First-principles data

formula & space group & system & theory & remark & result \\
\hline
YAu₈Al₄ & No. 2 & neutral gold on the aluminum site, 26-atom cell & r2SCAN meta-GGA & - & mean outward relaxation of the nearest neighbours around the defect 0.069 Å; largest displacement magnitude among host-lattice atoms 0.147 Å \\
ScGeSbTe4 & Cm & Sn substituting for Ge (site 1 of 2), 25% Sn & HSE06 hybrid DFT & doubtful: the cells may differ in a second way, such as a distortion that only some of them made, so their differences needn't come from the stated change & theoretical maximum gap around the Fermi energy 0.644 eV; theoretical energy separation between the highest filled and lowest empty states 0.644 eV \\
RbLiCuAs & No. 11 & - & PET-MAD-S 1.6 (machine-learned potential) & - & Debye temperature from elastic wave velocities 203.2 K \\
Co3GaAlIn2 & C2/m & - & r2SCAN meta-GGA & - & average volume per atom 14.9 Å³/atom \\
Au₂SnBi₂ & No. 11 & - & r2SCAN meta-GGA & doubtful: it includes the strain energy of another functional's geometry & formation energy per atom 0.03 eV/atom \\
Au₄Si & No. 20 & tin incorporated on the silicon sublattice, 1 in 6 & r2SCAN meta-GGA & - & electronic density of states near the Fermi level (within about 0.4 eV) 0.160 states/eV per atom \\
La₂Zn₂Al₃ & No. 63 & - & DFT-LDA & - & formation energy per atom -0.38 eV/atom \\
LaSe₂ & No. 14 & bismuth incorporated on the selenium sublattice (next to 1 Se), 1 in 16 & r2SCAN+D4 & doubtful & substitution energy 1.24 eV \\
Ru₄Ir₅ & No. 139 & - & rMS-RPBEl & - & electronic density of states near the Fermi level (within about 0.2 eV) 0.876 states/eV per atom \\
K2CuBr3 & Pnma & - & r2SCAN meta-GGA & - & unit-cell parameter a 12.63 Å; unit-cell parameter b 4.310 Å; unit-cell parameter c 13.21 Å \\
SnGe7 & Imm2 & neutral Sn vacancy, 32-atom cell & GFN1-xTB (tight binding) & - & electronic density of states near the Fermi level (within about 0.4 eV) 0.274 states/eV per atom \\
La2Rh3Co2B4 & Fmmm & neutral B-on-Co antisite, 33-atom cell, from the pure elements & WC & doubtful: it includes the strain energy of another functional's geometry & energy of formation 1.68 eV \\
CuBiO₃ (001) & No. 14 & 16.7 Å film & HSE06 hybrid DFT & - & VBM depth below vacuum 6.26 eV \\
ordered Ga₀.₅Al₀.₅N (010) & No. 33 & 9.4 Å film & HSE06 hybrid DFT & - & theoretical VBM–CBM gap 3.70 eV \\
hexagonal PtSn & - & - & AM05 & - & electronic density of states near the Fermi level (within about 0.4 eV) 0.362 states/eV per atom \\
MnP-type WP & Pnma & - & r2SCAN meta-GGA & - & formation energy per atom -0.39 eV/atom \\